Computed values

When Se at the O position in m-ZrO2 (charge +1, spin 1/2, on the O site with 3 Zr at a mean 2.09 Å, about C1 symmetry, nucleus: Zr with 6 O at 2.03 to 2.25 Å and 1 Se at 2.95 Å, 2.95 Å from the atom with the most spin) is calculated with HSE06 hybrid DFT (remark: this charge is never the stable one; the isotropic part is numerically unsure by about 3 MHz; the isotropic part lacks core polarization), the zirconium-91 principal hyperfine coupling (smallest in magnitude) is -2.90 MHz, the ⁹¹Zr principal hyperfine coupling constant of intermediate magnitude is -3.29 MHz and the largest-magnitude principal value of the ⁹¹Zr hyperfine tensor is -11.6 MHz.

When N on O's site next to Y on Zr's site in HfZrO4 (Pc) (polar orthorhombic phase, Hf and Zr in alternate (001) planes, charge +1, spin 1/2, on the O site with 2 Hf and 1 Zr at a mean 2.11 Å, about C1 symmetry, nucleus: Zr with 7 O at 1.99 to 2.26 Å, 2.99 Å from the atom with the most spin) is calculated with HSE06 hybrid DFT (remark: the isotropic part is numerically unsure by about 3 MHz; the isotropic part lacks core polarization), the zirconium-91 principal hyperfine coupling (smallest in magnitude) is -4.29 MHz, the ⁹¹Zr principal hyperfine coupling constant of intermediate magnitude is -4.48 MHz and the largest-magnitude principal value of the ⁹¹Zr hyperfine tensor is -8.46 MHz.